Computed values

Ca3Ni2O6 (I4/mmm) / r²SCAN / a: 3.685 Å / lattice parameter c: 18.99 Å / calculated density: 4.298 g/cm³ / avg. NN distance rNN: 1.997 Å / nearest-neighbor distance averaged over Ca atoms: 2.320 Å
Pb2CdS3 (P-3m1), Se substituting for S (next to 3 Cd and 3 Pb), 1 in 27 / r²SCAN / a: 4.104 Å / lattice parameter c: 10.08 Å / mean dopant-site bond length (CN = 6): 2.940 Å / relative change in volume per atom: 0.475 %
Ni2Zr2GeSb (Fdd2), Hf incorporated on the Zr sublattice (Hf_Zr), site fraction 1/8 / r²SCAN / a: 8.470 Å / cell length b: 8.477 Å / lattice parameter c: 11.94 Å / mean dopant-site bond length (CN = 10): 2.820 Å / relative change in volume per atom: -0.233 %
Al2InC (P63/mmc), Ga incorporated on the In sublattice (Ga_In), site fraction 1/8 / r²SCAN / a: 3.121 Å / lattice parameter c: 13.85 Å / mean dopant-site bond length (CN = 12): 3.059 Å / relative change in volume per atom: -1.173 %
ordered PbHf0.75Ti0.25O3 (Pm), Sn incorporated on the Pb sublattice (Sn_Pb) (site 3 of 3), site fraction 1/8 / HSE06 / a: 4.175 Å / cell length b: 11.52 Å / lattice parameter c: 5.817 Å / mean dopant-site bond length (CN = 3): 2.204 Å / relative change in volume per atom: 0.113 %
AuYSrSe3 (Cmcm), Lu incorporated on the Y sublattice (Lu_Y), doped with 16.7% lutetium / HSE06 / a: 4.136 Å / cell length b: 13.81 Å / lattice parameter c: 10.70 Å / mean dopant-site bond length (CN = 6): 2.874 Å / relative change in volume per atom: -0.102 %
Nb5As4 (I4/m), Sc incorporated on the Nb sublattice (Sc_Nb) (12-fold site), site fraction 1/15 / r²SCAN / a: 9.924 Å / lattice parameter c: 3.478 Å / mean dopant-site bond length (CN = 12): 2.907 Å / relative change in volume per atom: 0.961 %
ordered Hf0.5Zr0.5GeO4 (Pm), Ga incorporated on the Ge sublattice (Ga_Ge) (site 2 of 2), site fraction 1/8 / r²SCAN / a: 4.617 Å / cell length b: 3.089 Å / lattice parameter c: 9.311 Å / mean dopant-site bond length (CN = 6): 2.007 Å / relative change in volume per atom: 0.662 %
Co6CaAs4 (P-6m2), Fe incorporated on the Co sublattice (Fe_Co) (11-fold site), site fraction 1/18 / r²SCAN / a: 6.800 Å / lattice parameter c: 3.701 Å / mean dopant-site bond length (CN = 11): 2.634 Å / relative change in volume per atom: 3.722 %
In6Cu6La (C2/m), Mn incorporated on the Cu sublattice (Mn_Cu) (site 1 of 2), site fraction 1/12 / r²SCAN / a: 10.75 Å / cell length b: 9.353 Å / lattice parameter c: 5.460 Å / mean dopant-site bond length (CN = 10): 2.829 Å / relative change in volume per atom: 1.190 %
LiSeAsS (Cm), Si substituting for As, 25% Si / r²SCAN / a: 5.523 Å / cell length b: 5.232 Å / lattice parameter c: 5.734 Å / average distance from the dopant site to its nearest neighbor: 2.075 Å / relative change in volume per atom: 0.384 %
SnV5 (Cmmm) / r²SCAN / a: 4.349 Å / cell length b: 12.49 Å / lattice parameter c: 3.201 Å / calculated density: 7.133 g/cm³ / avg. NN distance rNN: 2.554 Å / average distance from V to its 8 nearest neighbors: 2.649 Å
Mo6V (R-3m) / r²SCAN / a: 4.421 Å / lattice parameter c: 18.95 Å
Sc6Te3SeS2 (C2/m) / r²SCAN / a: 6.787 Å / cell length b: 11.77 Å / lattice parameter c: 6.930 Å / conventional unit cell angle β: 109.0 deg
perovskite calcium hafnium sulfide, Zr incorporated on the Hf sublattice (Zr_Hf), site fraction 1/8 / r²SCAN / a: 7.006 Å / cell length b: 9.570 Å / lattice parameter c: 6.537 Å / mean dopant-site bond length (CN = 6): 2.553 Å / relative change in volume per atom: 0.239 %
ordered Ba0.75Sr0.25O (Cmmm) / HSE06 / a: 7.706 Å / cell length b: 10.89 Å / lattice parameter c: 3.847 Å